Calculated properties

| Formula | Symmetry | System | Method | Remark | Total magnetic moment per atom [μ_B/atom] |
|---|---|---|---|---|---|
| Mg16La6CrCd6 | Fm-3m | - | PBE | - | 0.12 |
| Fe2PtPd | Pmmm | - | WC | - | 1.61 |
| CoNiO2 | P2/m | -2.4% biaxial strain in the (001) plane | LDA | - | 0.00 |
| MnPtNi6 | Fm-3m | - | PBEsol | - | 0.91 |
| KCu2NiF7 | C2/c | - | PBE+U | - | 0.00 |
| VSn2S6 | P-3m1 | +2% biaxial strain in the (0001) plane | PBE+D3(BJ) | - | 0.11 |
| LiScFe2O4 | P4/mmm | at 6 GPa | PBE | - | 0.66 |
| Na2Mn3VO8 | R-3m | at 8 GPa | PBEsol | - | 0.66 |
| MnZnSe2 | R3m | - | HSE06 | not the ground state | 1.25 |
| GaCoO3 | Pm-3m | - | PBEsol | - | 0.27 |
| rutile VO2 | P42/mnm | - | LAK | - | 0.33 |
| CeLaCo2Si2 | P4mm | +1% biaxial strain in the (001) plane | PBE | - | 0.24 |